* gas-phase reaction Ru(CH2CHCH2)2(cod) → Ru(cod) + CH2CHCH2CH2CHCH2, cod: 1,5-cyclooctadiene: RPBE//PBE0-D3(BJ) (remark: not checked against measurements) enthalpy change for the reaction at 298 K 168.5 kJ mol⁻¹
* gas-phase reaction Ru(tmm)(CO)2 + Si(OH)3(Si(OH)3) → Ru(Si(OH)3)2(tmm)(CO)2, second reactant: a molecular model of an oxygen vacancy, which is an Si-Si bond; surface modeled: silica; tmm: trimethylenemethane: PW6B95-D3(BJ)//ωB97X-D3(BJ) (remark: not checked against measurements) molar reaction enthalpy Δ<sub>r</sub>H at T = 298 K -166.7 kJ mol⁻¹
* gas-phase reaction GeH2 → Ge + H2: ωB97M(2)//PBE0-D3(BJ) (remark: not checked against measurements) ΔH(298 K) of reaction 125.8 kJ mol⁻¹
* gas-phase reaction TaCl4(NiPr2) → TaHCl4 + iPrN=CMe2: ωB97M(2)//PBE0-D3(BJ) (remark: not checked against measurements) ΔH(298 K) of reaction 196.3 kJ mol⁻¹
* gas-phase reaction Al(N(CH3)2)2(dmap) → Al(CH3N(CH3)CH2CH(CH2)O)(N(CH3)2) + HN(CH3)2, dmap: 1-dimethylamino-2-propoxide: optB88-vdW//PBE0-D3(BJ) (remark: not checked against measurements) enthalpy change for the reaction at 298 K 204.6 kJ mol⁻¹
* the gas-phase oxidative addition Co(CO)3 + HI → CoHI(CO)3: ωB97M-V//ωB97X-D3(BJ) (remark: this method missed its lab check on transition metals' reaction enthalpies; the path may end in a higher isomer of the product) molar reaction enthalpy Δ<sub>r</sub>H at T = 298 K -104.6 kJ mol⁻¹, ΔG<sub>rxn</sub> (100 °C, 1 bar) -53.4 kJ mol⁻¹, ΔG<sub>rxn</sub> (200 °C, 1 bar) -39.1 kJ mol⁻¹, ΔG<sub>rxn</sub> (300 °C, 1 bar) -25.0 kJ mol⁻¹, ΔG<sub>rxn</sub> (400 °C, 1 bar) -10.8 kJ mol⁻¹
* the gas-phase protolysis SiH(CH3)3 + HCl → SiCl(CH3)3 + H2: PW6B95-D3(BJ)//ωB97X-D3(BJ) molar reaction enthalpy Δ<sub>r</sub>H at T = 298 K -103.5 kJ mol⁻¹
* gas-phase reaction SiH3Et → SiH2 + C2H6: ωB97M-V//PBE0-D3(BJ) ΔH(298 K) of reaction 216.8 kJ mol⁻¹, Gibbs free energy of reaction at 298 K and 1 bar 176 kJ mol⁻¹, Gibbs free energy of reaction at 500 K and 1 bar 148 kJ mol⁻¹, Gibbs free energy of reaction at 700 K and 1 bar 121 kJ mol⁻¹